DFT results

Q: What does DFT-PBE give for the (100) facet of palladium nickel germanide (PdNiGe) in P4/nmm, no. 129 (7.3 Å film)?
A: The density of states within about 0.2 eV of the Fermi level is 0.483 states/eV per atom.

Task: estimate the DFT (LDA) result for an intermetallic TaRe(100) slab in Cmmm, no. 65 (6.3 Å film).
Answer: work function 4.32 eV

Q: What does PBE+D3(BJ) give for a sheet of Sb2Te3 in R-3m (3 layers)?
A: The mean distance to the nearest neighbour is 3.032 Å, the height between the outermost atoms is 27.23 Å and the mean spacing of the layers is 9.937 Å.

Task: estimate the WC result for the (010) surface of Ge5Si in Imm2 (6.1 Å film, hydrogen-capped).
Answer: ionization energy 4.66 eV

Q: What does PBE0@PBE give for a monoclinic ZrO2(001) slab (7.8 Å film)?
A: The ionization energy is 8.76 eV.

Q: What does DFT (r2SCAN) give for a neutral vacancy on the N sublattice in rock-salt ZrN in Fm-3m, no. 225 (32-atom cell, Zr-rich)?
A: The formation energy is -0.33 eV.

Q: What does MACE-MPA-0 (machine-learned potential) give for an ordered Hf0.5Ti0.5O2(100) slab in I-4m2, no. 119 (7.8 Å film)?
A: The surface energy is 0.65 J/m2.

Q: What does DFT-PBE give for a CoNiGeSi(100) slab in P2_1, no. 4 (13.7 Å film)?
A: The work function is 4.68 eV.